{"compound": "AuCuSn2", "space_group": "#164", "method": "optB88-vdW", "remark": "without LO-TO splitting", "highest Γ-point phonon frequency [cm^-1]": 207}
{"compound": "AlSn", "space_group": "#194", "method": "PET-MAD-S 1.6 (machine-learned potential)", "remark": "without LO-TO splitting", "highest Γ-point phonon frequency [cm^-1]": 325}